compound & symmetry & theory & small-sphere absorption in water over the 400–700 nm range [μm²/μm³] & small-sphere absorption in water over the 700–1350 nm range [μm²/μm³] \\
\hline
Zr2Pd2Cu2InGa & P-4m2, no. 115 & DFT-r2SCAN & 14 & 5.4 \\
Mg4Rh2GaSi & P-6m2, no. 187 & DFT-r2SCAN & 19 & 4.7 \\
Ag5Zn4 & I4/mmm, no. 139 & DFT-r2SCAN & 21 & 1.0 \\
PtCu3Au & C2/c, no. 15 & DFT-r2SCAN & 20 & 4.9 \\
Sr2PtZn3Al4 & P-4m2, no. 115 & DFT-r2SCAN & 21 & 5.7 \\
Sr2InRhO6 & Fm-3m, no. 225 & DFT-r2SCAN & 7.2 & 5.5 \\
Zr6Ni7Al16 & Fm-3m & DFT-r2SCAN & 13 & 3.9 \\
Rb3Ag2CaCl9 & P-3m1, no. 164 & r2SCAN+rVV10 & 7.8 & 25 \\